Computed values

| Formula | Symmetry | System | Functional | Remark | Result |
|---|---|---|---|---|---|
| amorphous InGaZnO4 | - | O atom (bonded to 1 In, 1 Ga and 2 Zn at 1.89 to 2.34 Å), defect-free, quenched sample 2 | HSE06 on r2SCAN geometries | such values missed their lab check; a learned potential made the glass | ¹⁷O NMR quadrupolar coupling parameter C_Q 3.77 MHz |
| TiO2:Al (rutile, 2 Al_Ti + 1 V_O in 16 f.u.) | - | lowest arrangement found, (101) film clamped to the lattice of SnO2, space group P1, the ideal rutile cell's axes | r2SCAN+rVV10 | this method missed its lab check; the rutile cell can't hold a distortion that may lower it; for one orientation of the dopants; r2SCAN+rVV10 missed a lab check of how strain shifts anatase's soft mode; undoped rutile TiO2 comes out much too soft | wavenumber of the soft transverse optical phonon polarised along a 44 cm-1; polar soft-mode frequency ω_SM along b 44 cm-1; wavenumber of the soft transverse optical phonon polarised along c 44 cm-1; ratio of the soft-mode dielectric strength to the ionic permittivity along a 0.75; proportion of the ionic dielectric response along b arising from the soft phonon 0.75; soft-mode dielectric strength normalised to the sum over all polar phonons (E ∥ c) 0.27 |
| α-cristobalite SiO2(101) slab terminated by 4.9 single Si–OH groups per nm² of surface | - | etch step (*O)TiF3 + HF(g) → *OH + TiF4(g) (HF breaking the last Ti-O back bond; once the site has reacted with 2 HF; Ti in place of the reacting Si atom; the site also has a dative bond to *OH), 1.63 nm² cell | r2SCAN+rVV10 | - | highest occupied energy level of the slab relative to vacuum after the reaction step and removal of any gaseous product -7.89 eV; slab LUMO energy vs. vacuum after reaction, with any gas-phase product removed -1.43 eV; change in supercell dipole along the outward surface normal, from the pre-reaction surface to the post-reaction surface free of gaseous products 0.36 e Å |
| complex of TaHBr4 with AlH2Br formed when TaBr5 and AlH3 exchange ligands in the gas phase | - | singlet | ωB97X-D3(BJ) | - | distance between the Al and Br atoms that become bonded in the reaction 2.26 Å; Mayer bond order of the Al–Br bond formed in the reaction 1.15 |
| extra calcium atom in a bond-switched, ordinary-density glassy SiO2 model | - | charge 0, mean over cells' lowest sites | r2SCAN | not checked against measurements; the glass is a bond-switching model | solution energy with respect to elemental bulk Ca -0.68 eV; formation energy with μ_Ca set to the energy of an isolated Ca atom -2.79 eV |
| TiP-type HfP | - | r2SCAN structure | PBEsol + Boltzmann transport with a constant mean free path | not checked against measurements | Δρ_⊥/ρ_0 (orbital, averaged over three axes, Bλ = 100 T·nm) 4.2 %; Δρ_⊥/ρ_0 (orbital, averaged over three axes, Bλ = 1000 T·nm) 110 %; orbital LMR at B × MFP = 100 T nm (mean of three axes) 2.4 %; orbital LMR at B × MFP = 1000 T nm (mean of three axes) 39 % |
| wurtzite Al0.67Sc0.33N co-doped with Ca (8.33% of cation sites) and Si (8.33% of cation sites) | - | stress-free, one quasi-random Al24Sc16Si4Ca4N48 cell | PBEsol | not checked against measurements | lattice constant a 3.310 Å; c 5.016 Å |
| Rh | Fm-3m, No. 225 | unsupported (111) film with a thickness of 0.66 nm, made, 3 atomic layers, with 8 F atoms/nm² adsorbed in an ordered layer on the top face | RPBE on rescaled r2SCAN geometries | this method missed its lab check on elements' work functions | work function Φ averaged over both faces 5.69 eV |
| dissociation step *CCHCHCCHC → *CCHCHC + *CHC on O/Ru(0001) with 9.8 O atoms per nm² already on the surface | - | 1.02 nm² cell | harmonic transition-state theory on rev-vdW-DF2 | this method missed its lab check on clean surfaces' barriers; the layer rearranges into a higher form than its reference, and a lower one may exist; the barrier may be too low, as DFT didn't follow the whole path | decadic logarithm of the forward rate coefficient in s⁻¹ at 200 °C -2.4; decadic logarithm of the forward rate coefficient in s⁻¹ at 300 °C 0.3; decadic logarithm of the forward rate coefficient in s⁻¹ at 400 °C 2.3; log10 of the reverse rate coefficient in s⁻¹ per surface site at 300 °C, for unit coverages of the reacting species 3.0 |
| amorphous In-Zn oxide (In:Zn = 1:2) | - | Zn atom (with a share of the trapped electrons; neighbours O at 1.95, 2.03 and 2.06 Å; nearest metal In at 2.62 Å; 2.6 Å from the defect) at interstitial H (charge -1; as a hydroxyl; nearest metals Zn at 2.5 Å, Zn at 2.5 Å, Zn at 2.6 Å, Zn at 2.6 Å and In at 2.7 Å) | HSE06 on r2SCAN geometries | such values missed their lab check; a learned potential made the glass; it may ionize in a larger cell; metals trap two of the electrons, and in HSE06 such forms are almost never as stable as charge +1 | ⁶⁷Zn quadrupole coupling C_Q (eQV_zz/h) 18.8 MHz; η (EFG) 0.83 |
| an isolated pair of neutral Kr and Tl atoms | - | lowest electronic state found, relative to the separate atoms | scalar-relativistic r2SCAN | not checked against measurements; lacks spin-orbit coupling, which matters here | pair interaction energy at an interatomic distance of 1.1 Å 169.7 eV; pair interaction energy at an interatomic distance of 1.2 Å 112.8 eV; pair interaction energy at an interatomic distance of 1.3 Å 76.50 eV; pair interaction energy at an interatomic distance of 1.4 Å 52.61 eV; pair interaction energy at an interatomic distance of 1.5 Å 36.56 eV; pair interaction energy at an interatomic distance of 1.6 Å 25.61 eV |
| water-induced Si–O bond scission in aqueous Si(OH)3-OSiH3 (a molecular model of SiO2) | - | 3 further explicit waters, in pure water, associative path | ωB97M-V/SMD//B3LYP-D4 | this method missed its lab check | gas-phase electronic energy term in the Gibbs free energy barrier ΔG‡ at 25 °C 6.4 kJ/mol; implicit solvation contribution to the free energy barrier at 25 °C 9.0 kJ/mol; ΔZPE‡ at 25 °C 17.4 kJ/mol; thermal enthalpy contribution to the Gibbs free energy of activation at 25 °C -7.0 kJ/mol; entropy correction (-TΔS) to the Gibbs activation energy at 25 °C 59.7 kJ/mol |
| (01-12) GaF3 at the fivefold site | - | reaction Ga* + F* + Ga(NMe2)3(g) → Ga(NMe2)* + GaF(NMe2)2(g) at a top Ga atom (originally bonded to 5 F), 2.01 nm² cell | RPBE//r2SCAN+rVV10 | not checked against measurements; a state may be metastable; a structure isn't fully relaxed; its electronic state is in doubt | energy change on ligand uptake 0.91 eV |
| short-circuited IrAl(001)/Al0.67Sc0.33N(0001)/IrAl(001) capacitor with a wurtzite film and Ir-terminated electrodes | - | 8 cation planes thick, ordered alloy with zigzag chains of the rarer cation, CsCl-type IrAl strained to fit the film, abrupt single-domain model | RPBE on r2SCAN+rVV10 geometries | the same calculation in HSE06 missed its lab check; the electrode is strained by up to 5.7% | conduction-band offset from the electrode Fermi level (P away from the interface) 1.52 eV; n-type SBH (polarization into the interface) 1.11 eV; hole barrier height for polarization directed away from the interface 1.32 eV; p-type Schottky barrier with polarisation pointing towards the interface 1.73 eV |
| amorphous HfO2 with 6.7×10¹⁴ OH/cm² | - | (cyclopentadienyl)tris(dimethylamido)zirconium adsorbed, 1.19 nm² cell, gas at 10 Pa | transition-state theory on r2SCAN+rVV10 | not checked against measurements; includes a rearrangement of the surface; one patch of a glass that a learned potential made | log10 θ_mol,eq (fractional, non-reactive) at 250 °C -2.3 |
| 4H-SiC (space group P6₃mc) in which N replaces 2.78% of the C atoms (1.3×10²¹ cm⁻³) | - | periodic array of neutral dopants, site beside 4 Si (hexagonal), at the undoped r2SCAN lattice, site symmetry 3m, no spin-orbit coupling | LAK on r2SCAN geometries | the same calculation in HSE06 missed its lab check; another form is close in energy, and other methods may prefer it | computed energy gap change due to doping, between the band edges of host character -0.003 eV |